Calculated properties

HSE06 predicts that the B_Si-Ge_Si complex in alpha-quartz silica (space group #154) (charge +1, spin 1, about C1 symmetry, nucleus: O with 1 B at 1.46 Å and 1 Si at 1.69 Å, with the most spin) (remark: HSE06, which gave the structure, may spread the hole too far) has an isotropic hyperfine parameter a for ¹⁷O of -20.5 MHz, an anisotropic ¹⁷O hyperfine coupling constant b (A∥ = a + 2b) of -46.0 MHz, a ¹⁷O quadrupolar coupling constant CQ of 9.87 MHz, an asymmetry of the EFG tensor of 0.67, a N↑ − N↓ in the atom's Voronoi cell of 0.569 electrons and a s-projected spin magnetization within the atom's PAW sphere of 0.009 electrons.